Calculated properties

At the RPBE//rev-vdW-DF2 level, adsorbed CH3C(CH3)NCH on Ni/Si-terminated NiSi(111) (remark: the same calculation in rev-vdW-DF2 missed its lab check) shows a formation energy relative to CH4(g), NH3(g) and H2(g) of 4.40 eV.
At the transition-state theory on optB88-vdW//r²SCAN+rVV10 level, tricarbonyl(trimethylenemethane)ruthenium adsorbed on a full inhibitor layer of N,N-dimethylaniline (bound by PhNMe2 → C8H10N* + ½ H2; 2.2 per nm²), less one molecule per cell, on bare TiN(100) surface (1.78 nm² slab cell, gas phase at 10 Pa) (remark: not checked against measurements; its electronic state is in doubt; with estimated vibrations) shows a log10 of the equilibrium fractional coverage by the intact molecule at 250 °C, ignoring reactions of -4.2.